Simulation summary

cotunnite-type MnF2(001) slab (space group Pnma, no. 62), film 10.3 angstroms in thickness by r2SCAN meta-GGA (remark: not the ground state) -> net magnetic moment 1.67 μB/atom
hexagonal TbH3O3(0001) slab, film 7.0 angstroms in thickness by r2SCAN meta-GGA -> net magnetic moment 0.86 μB/atom
MgFeIr2(110) slab (space group Fm-3m, no. 225), film 4.3 angstroms in thickness by r2SCAN meta-GGA -> net magnetic moment 0.91 μB/atom
PtCu2Ni4 (space group P-1) by N12 -> net magnetic moment 0.25 μB/atom
Co2Si3(0001) slab (space group P-3m1, no. 164), film 13.9 angstroms in thickness by DFT-LDA -> net magnetic moment 0.06 μB/atom
GdGa2 (space group P6/mmm, no. 191) by DFT-LDA -> net magnetic moment 2.37 μB/atom
La4Sc, (110)-oriented film, approximately 8 Å thick, {100} in cubic notation, with gadolinium replacing the outermost lanthanum by HSE06 hybrid DFT -> net magnetic moment 4.54 μB/atom
NiPO4 (space group I4_1md, no. 109) by r2SCAN meta-GGA -> net magnetic moment 0.17 μB/atom